Calculated properties

PET-MAD-S 1.6 (machine-learned potential) gives La2NP (R-3m) (-1.5% biaxial strain in the (0001) plane) a V/N of 21.6 Å³ per atom. PBE gives Mo4ScTa (F-43m) a near-Fermi-level density of states (DOS, window half-width ≈ 0.2 eV) of 0.513 states/eV per atom. PBEsol predicts that CoCu (P-6m2) (+0.8% [11-20] uniaxial strain) (remark: doubtful) has an average lateral strain of -0.260 %. PBE gives CrB-type tungsten monoboride (at 5 GPa) a near-Fermi-level density of states (DOS, window half-width ≈ 0.2 eV) of 0.393 states/eV per atom and an average Fermi velocity of 6.773 10⁵ m/s. PBEsol predicts that ordered Ga0.5Al0.5As (P3m1) (remark: doubtful) has a static dielectric constant ε_0 of 13.5. PBEsol predicts that ordered EuGa0.5Al1.5 (R-3m) (biaxial ε_∥ = -1.5%, (0001) plane) (remark: doubtful) has a near-Fermi-level density of states (DOS, window half-width ≈ 0.2 eV) of 1.170 states/eV per atom and a spin polarisation near the Fermi level of 64.91 %. PBE predicts that Au2Sc (I4/mmm) has a near-Fermi-level density of states (DOS, window half-width ≈ 0.2 eV) of 0.372 states/eV per atom, an average Fermi velocity of 5.648 10⁵ m/s, an orientationally averaged unscreened plasma frequency of 4.487 eV, an intraband plasma energy for polarisation parallel to the basal plane of 4.611 eV, an ω_p ∥ c of 4.230 eV and an orientation-averaged ρλ product of 16.22 10⁻¹⁶ Ω m². PBE gives HfTi3N4 (P4/mmm) a ρ of 7.663 g/cm^3, an average nearest-neighbor distance of 2.102 angstrom, a cell parameter a of 3.077 angstrom, a lattice constant c of 8.654 angstrom and an average nearest-neighbor distance at the 6-coordinate Ti site of 2.168 angstrom. LDA predicts that 1T-TaSe2 (P-3m1) (-2.25% biaxial strain in the (0001) plane) (remark: without LO-TO splitting) has a highest phonon wavenumber at q = 0 (without LO–TO splitting) of 280 1/cm. SevenNet-l3i5 (machine-learned potential) predicts that cesium tetrachlorocuprate (I4/mmm) has a formation energy of -1.40 eV atom⁻¹. rVV10 predicts that HfMg4O8Zr (C2/m) (lattice parameters set to Mg4HfTiO8 values) has a conduction-band effective mass of 1.02 mₑ. PBE predicts that AgAl3 (P4/mmm) (biaxial ε_∥ = -3%, (001) plane) has a V/N of 16.0 Å³ per atom. rSCAN predicts that L21 MnNi2Sn (under biaxial strain of +1.6% in the (111) plane, other dimensions fixed) has a near-Fermi-level density of states (DOS, window half-width ≈ 0.2 eV) of 0.518 states/eV per atom, an average Fermi velocity of 5.628 10⁵ m/s, a spin polarisation near the Fermi level of -23.02 % and a max. atomic spin moment m_s of 3.881 μB. PBEsol predicts that L21 Cu2InTm has a net spin moment of 0.37 μB/atom. PET-MAD-S 1.6 (machine-learned potential) gives NaCuSe (P4/nmm) (remark: without LO-TO splitting) a highest phonon wavenumber at q = 0 (without LO–TO splitting) of 184 1/cm. PBE predicts that Fe7Nb4Ti2 (R-3m) has a formation energy of -0.18 eV atom⁻¹.